DFT results

## K4(O2)Br2 (I4/mmm)
the Bethe-Salpeter equation for an X-ray absorption spectrum (on r2SCAN's bands) results
BSE absorption cross-section at the first O K-edge peak: 5.39 Mb

## Cl1 In1 (Fm-3m, No. 225)
Meep, on r2SCAN with the gap of HSE06 results
polarization extinction ratio (PER) of the wire grid at 193 nm: 14.4 dB
WGP transmission T (λ = 193 nm): 26 %

## Ba3 Cr1 O5 (P4/ncc, No. 130)
r2SCAN+U results
calculated band gap: 1.78 eV

## As2 Gd2 O1 Zn1 (R-3m, No. 166)
LAK results
mean atomic volume: 21.4 A^3/atom

## ordered TiSe0.75S0.25 (P-6m2, No. 187)
r2SCAN results
net magnetization: 0.00 Bohr magnetons per atom

## AgCd2AlS4 (I-42m), (101) surface
r2SCAN results
ionization energy: 6.02 eV

## Na2 Ni3 O7 (P-1, No. 2)
r2SCAN+U+rVV10 results
mean atomic volume: 10.6 A^3/atom

## As1 Bi1 O3 (P21/c, No. 14)
a calculation of effective masses (r2SCAN on HSE06's structure, without spin-orbit coupling) results
energy separation between the CBM and the opposite-spin conduction band edge: 0.00 eV
energy separation to the next conduction band at the CBM: 0.22 eV
smallest energy separation to the next band among states near the valence band maximum: 0.09 eV
minimum eigenvalue of the hole effective-mass tensor: 1.61 mₑ
effective hole mass mh* along the direction of largest mass: 4.68 mₑ
absolute VBM offset between spin channels: 0.00 eV

## SiB2S3 (Im-3)
r2SCAN results
TDDFT reflectance at 58.4 nm: 8.5 %
TDDFT reflectance at 30.4 nm: 0.23 %
1/α at 58.4 nm (TDDFT): 17.2 nm
1/α at 30.4 nm (TDDFT): 247.2 nm

## Na1 O4 V1 Zn1 (R-3, No. 148), temperature: 300
Boltzmann equation in PET-MAD, on a structure that the potential relaxed and DFT didn't results
MLIP-BTE ⟨κ_lat⟩ at 300 K: 0.91 W/m-K
highest principal lattice thermal conductivity at 300 K from the Peierls–Boltzmann equation with a machine-learned force field: 0.92 W/m-K
smallest eigenvalue of κ_lat (ML potential, phonon BTE, T = 300 K): 0.91 W/m-K
ratio of κL along the most conductive direction to that along the least conductive at 300 K (Boltzmann transport, ML interatomic potential): 1.02
κL,avg (300 K, isotopically pure, BTE, MLIP): 0.91 W/m-K
average phonon linewidth as a percentage of frequency at 300 K from a BTE calculation with a machine learning potential (MLP): 6.47 %

## ordered CaSnTe1.75Se0.25 (I4mm, No. 107)
r2SCAN+rVV10 results
modulus of rigidity (G): 28 GPa
E-modulus: 69 GPa

## O13 S1 Ti5 (P-1, No. 2)
HSE06 results
remark: without LO-TO splitting
maximum zone-center phonon frequency (no LO-TO splitting): 1432 1/cm

## α-Zn3P2 (P42/nmc), temperature: 900, bands: hse06, carriers: holes, doping: 19
strained cells' stresses (r2SCAN) results
P-wave modulus (AMSET input): 126 GPa

## Al1 Be2 O6 V1 (C2, No. 5)
r2SCAN results
mean atomic volume: 8.5 A^3/atom

## HgTe (F-43m), temperature: 300
Boltzmann equation in r2SCAN+rVV10 results
mean phonon Γ/ω at 300 K (r2SCAN BTE): 10.38 %

## tetragonal PbTeO3
DD-RSH-CAM with spin-orbit coupling results
calculated DD-RSH-CAM minimum direct gap minus fundamental gap: 0.29 eV